Computed values

α-Al2O3 [R-3c], Na on Al's site, net spin 2 μB at charge +2 and 3 μB at charge +1, in a metastable form at charge +1 / DFT-r2SCAN (remark: the spin is unsure; one charge would lose its carrier to a band) / total mass-weighted distortion ΔQ (+2/+1) 3.53 amu^½ Å / largest atom displacement on changing charge state, +2/+1 0.45 angstrom
wurtzite ZnO, pair made of a sulfur substitutional on oxygen and a missing oxygen atom, net spin moment: 0 μB for charge +2, 1 μB for charge +1, metastable defect configuration for charge +1 / HISS (remark: one charge is never the lowest (negative U)) / total mass-weighted distortion ΔQ (+2/+1) 6.37 amu^½ Å / largest atom displacement on changing charge state, +2/+1 0.44 angstrom
wurtzite AlN [P6_3mc], sodium substitutional on aluminum, net spin moment: 2 μB for charge 0, 1 μB for charge -1, metastable defect configuration for charge -1 / HISS / total mass-weighted distortion ΔQ (0/-1) 1.26 amu^½ Å / largest atom displacement on changing charge state, 0/-1 0.13 angstrom
Si-I, pair made of carbon on a lattice site and carbon on a lattice site, net spin moment: 0 μB for charge 0, 1 μB for charge -1 / DFT-HSE06 (remark: the spin is unsure; may be a broken-symmetry spin state; the pair isn't bound at some charges) / total mass-weighted distortion ΔQ (0/-1) 0.83 amu^½ Å / largest atom displacement on changing charge state, 0/-1 0.10 angstrom
interstitial O near the interface of Al2O3 on 4H-SiC(0001), 0.4 Å into the amorphous Al2O3 from interface 2, the C face, (000-1), of 4H-SiC against Al2O3, bonded to 1 C + 2 Si at charge +2, bonded to 1 Al + 1 C at charge -2 / DFT-HSE06 (remark: one site in one model; its depth differs with its charge; this method missed its lab check; includes rebonding) / mass-weighted distortion ΔQ (+2/0) 15.1 amu^½ Å
zinc-blende GaAs, pair made of an oxygen substitutional on arsenic and a missing arsenic atom, net spin moment: 1 μB for charge +1, 0 μB for charge 0, metastable defect configuration for charge +1 / HISS (remark: one charge is never the lowest (negative U)) / total mass-weighted distortion ΔQ (+1/0) 10.51 amu^½ Å / largest atom displacement on changing charge state, +1/0 0.86 angstrom
bixbyite In2O3 [Ia-3], pair made of a nitrogen substitutional on oxygen and a missing indium atom, 6-fold O-coordinated In site, mean distance 2.19 Å, total magnetic moment 1 μB for q = +1 and 2 μB for q = 0, metastable configuration for q = +1 / DFT-HSE06 (remark: one charge is never the lowest (negative U)) / total mass-weighted distortion ΔQ (+1/0) 4.25 amu^½ Å / largest atom displacement on changing charge state, +1/0 0.53 angstrom
O_i near the a-HfO2/a-InGa3Zn2O8 interface, a-InGa3Zn2O8, 0.3 Å from interface 1, bonding 1 O + 2 Zn (charge +1) / 2 Hf + 2 Zn (charge -2) / DFT-HSE06 (remark: one site in one model; a metastable level; the glass itself may hold the carrier; includes a wider rearrangement of the stack; this method missed its lab check; includes rebonding) / mass-weighted distortion ΔQ (0/-1) 38.4 amu^½ Å
4H-SiC [P6_3mc], pair made of an oxygen substitutional on carbon and a missing carbon atom, hk configuration on C sites, total magnetic moment 1 μ_B for q = +1 and 0 μ_B for q = 0 / DD-r2SCAN / total mass-weighted distortion ΔQ (+1/0) 1.32 amu^½ Å / largest atom displacement on changing charge state, +1/0 0.20 angstrom
monoclinic ZrO2 [P21/c], N on O's site, on the O site with 3 Zr neighbours at a mean 2.09 Å, net spin 1 μB at charge +4 and 0 μB at charge +3, in a metastable form at charge +4 / DFT-r2SCAN (remark: it has rearranged away from the named sites; one charge is never the lowest (negative U); the spin is unsure) / total mass-weighted distortion ΔQ (+4/+3) 2.09 amu^½ Å / largest atom displacement on changing charge state, +4/+3 0.16 angstrom
interstitial H near the interface of amorphous Al2O3 on ZnO(11-20), d = 2.3 Å from interface 1 into ZnO, 1 O bond(s) for q = +1, 2 Zn bond(s) for q = -1 / DFT-HSE06 (remark: one site in one model; one charge is only metastable; this method missed its lab check; includes rebonding) / mass-weighted distortion ΔQ (+1/-1) 10.0 amu^½ Å
cubic Y2O3, nitrogen substitutional on oxygen, net spin moment: 2 μB for charge +3, 1 μB for charge +2 / DFT-r2SCAN (remark: it has rearranged away from the named sites; one charge is never the lowest (negative U)) / total mass-weighted distortion ΔQ (+3/+2) 2.40 amu^½ Å / largest atom displacement on changing charge state, +3/+2 0.18 angstrom
monoclinic HfO2 [P2_1/c], iron interstitial defect, net spin moment: 3 μB for charge +1, 2 μB for charge 0 / DFT-r2SCAN / total mass-weighted distortion ΔQ (+1/0) 7.26 amu^½ Å / largest atom displacement on changing charge state, +1/0 0.86 angstrom
interstitial C near the interface of nitrided SiO2 on the polar faces of 4H-SiC, 1.2 Å into the amorphous SiO2 from interface 1, the Si face, (0001), of 4H-SiC against nitrided SiO2, bonded to 1 C + 1 H at charge +2, bonded to 1 C + 1 H + 2 Si at charge -2 / DFT-HSE06 (remark: one site in one model; the defect moves or rebonds away from this site; this method missed its lab check; includes rebonding) / mass-weighted distortion ΔQ (0/-2) 11.6 amu^½ Å
HfZrO4 [Pc], oxygen–zirconium divacancy, 1Hf+2Zr-coordinated O site (mean 2.11 Å), net spin polarization 0 μB in the -2 charge state and 1 μB in the -3 charge state / DFT-HSE06 / total mass-weighted distortion ΔQ (-2/-3) 3.01 amu^½ Å / largest atom displacement on changing charge state, -2/-3 0.29 angstrom
monoclinic Ga2O3, strontium substitutional on gallium, 6-fold O-coordinated Ga site, mean distance 2.00 Å, total magnetic moment 2 μB for q = +1 and 1 μB for q = 0, metastable configuration for q = 0 / DD-r2SCAN (remark: the same atoms are lower as another defect) / total mass-weighted distortion ΔQ (+1/0) 2.87 amu^½ Å / largest atom displacement on changing charge state, +1/0 0.22 angstrom
interstitial O at the interface between SiO2 and Si0.75Ge0.25(110) strained to the Si lattice, 3.3 Å from interface 1 in a-SiO2, bonded to 2 Si for q = 0 and to 2 Si for q = -2 / DFT-HSE06 (remark: one site in one model; one charge is only metastable; its rebonding leaves an atom further out short of a bond; not converged with the cell's size; this method missed its lab check) / mass-weighted distortion ΔQ (-1/-2) 2.7 amu^½ Å
Hf on Si's site near the interface of orthorhombic Hf0.5Zr0.5O2(100) on amorphous SiO2, 1.2 Å into the amorphous SiO2 from interface 2, at a site bonded to 4 O / DFT-HSE06 (remark: one site in one model; a metastable level; its rebonding leaves an atom further out short of a bond; involves a charge at which the stack's own anions bond to each other; this method missed its lab check; includes rebonding) / mass-weighted distortion ΔQ (+2/+1) 9.6 amu^½ Å
zinc-blende ZnSe [F-43m], Sn on Zn's site, net spin 1 μB at charge +1 and 0 μB at charge 0 / DFT-r2SCAN / total mass-weighted distortion ΔQ (+1/0) 2.95 amu^½ Å / largest atom displacement on changing charge state, +1/0 0.15 angstrom
a Ga vacancy near the interface of pseudomorphic Al0.25Ga0.75N on GaN(0001), 3.5 Å into the Al0.25Ga0.75N from interface 2, the N face, (000-1), of GaN against Al0.25Ga0.75N, at a site bonded to 4 N / DFT-HSE06 (remark: one site in one model; the defect moves or rebonds away from this site; includes a wider rearrangement of the stack; this method missed its lab check; includes rebonding) / mass-weighted distortion ΔQ (+3/0) 11.4 amu^½ Å
B1 MgO, germanium substitutional on magnesium, net spin moment: 1 μB for charge +1, 0 μB for charge 0 / DFT-HSE06 (remark: one charge is never the lowest (negative U)) / total mass-weighted distortion ΔQ (+1/0) 1.40 amu^½ Å / largest atom displacement on changing charge state, +1/0 0.13 angstrom
bixbyite Sc2O3, missing oxygen atom, net spin moment: 0 μB for charge +2, 1 μB for charge +1 / DFT-r2SCAN / total mass-weighted distortion ΔQ (+2/+1) 1.99 amu^½ Å / largest atom displacement on changing charge state, +2/+1 0.15 angstrom
hexagonal La2O3 [P-3m1], antimony substitutional on lanthanum, net spin moment: 1 μB for charge +1, 0 μB for charge 0 / DFT-HSE06 (remark: one charge is never the lowest (negative U)) / total mass-weighted distortion ΔQ (+1/0) 2.74 amu^½ Å / largest atom displacement on changing charge state, +1/0 0.14 angstrom
wurtzite GaN [P63mc], P on N's site next to interstitial Ga, net spin 1 μB at charge +2 and 0 μB at charge +1 / DFT-r2SCAN (remark: one charge is never the lowest (negative U)) / total mass-weighted distortion ΔQ (+2/+1) 4.45 amu^½ Å / largest atom displacement on changing charge state, +2/+1 0.49 angstrom
BN [F-43m], Cr on B's site, net spin 3 μB at charge 0 and 4 μB at charge -1 / DFT-HSE06 / total mass-weighted distortion ΔQ (0/-1) 0.95 amu^½ Å / largest atom displacement on changing charge state, 0/-1 0.10 angstrom
anatase TiO2 [I4_1/amd], magnesium substitutional on titanium, net spin moment: 1 μB for charge -1, 0 μB for charge -2 / DFT-r2SCAN (remark: one charge is never the lowest (negative U)) / total mass-weighted distortion ΔQ (-1/-2) 2.24 amu^½ Å / largest atom displacement on changing charge state, -1/-2 0.18 angstrom
C [Fd-3m], interstitial carbon, net spin moment: 0 μB for charge 0, 1 μB for charge -1 / DFT-r2SCAN (remark: the spin is unsure; may be a broken-symmetry spin state) / total mass-weighted distortion ΔQ (0/-1) 0.23 amu^½ Å / largest atom displacement on changing charge state, 0/-1 0.02 angstrom
interstitial oxygen near the SiO2/Si(110) heterointerface, 4.8 Å from interface 1 in a-SiO2, bonded to 2 Si for q = 0 and to 2 Si for q = -2 / DFT-HSE06 (remark: one site in one model; the defect moves or rebonds away from this site; not converged with the cell's size; its depth differs with its charge; this method missed its lab check; includes rebonding) / mass-weighted distortion ΔQ (0/-2) 22.9 amu^½ Å
alpha-quartz SiO2 [P3_221], pair made of a carbon substitutional on oxygen and a lithium interstitial defect, net spin moment: 1 μB for charge 0, 0 μB for charge -1 / DD-r2SCAN / total mass-weighted distortion ΔQ (0/-1) 2.01 amu^½ Å / largest atom displacement on changing charge state, 0/-1 0.15 angstrom
Ge substituting for Hf near the a-HfO2/a-SiO2 interface, 0.1 Å deep in the a-HfO2 layer measured from interface 2, bonded to 7 O / DFT-HSE06 (remark: one site in one model; a metastable level; includes a wider rearrangement of the stack; involves a charge at which the stack's own anions bond to each other; not converged with the cell's size; this method missed its lab check; includes rebonding) / mass-weighted distortion ΔQ (+2/+1) 11.3 amu^½ Å
O interstitial near the m-ZrO2(001)/a-SiO2 interface, 2.4 Å into the monoclinic ZrO2 from interface 1, bonded to 1 O at charge +2, bonded to 1 Si + 1 Zr at charge -2 / DFT-HSE06 (remark: one site in one model; includes a wider rearrangement of the stack; the defect moves or rebonds away from this site; not converged with the cell's size; its depth differs with its charge; this method missed its lab check; includes rebonding) / mass-weighted distortion ΔQ (+2/0) 25.8 amu^½ Å
Zn substituting for Si near the a-SiO2/a-InGaZnO4 interface, 5.7 Å deep in the a-SiO2 layer measured from interface 2, bonded to 4 O / DFT-HSE06 (remark: one site in one model; includes a wider rearrangement of the stack; involves a charge at which the stack's own anions bond to each other; this method missed its lab check; includes rebonding) / mass-weighted distortion ΔQ (0/-2) 26.2 amu^½ Å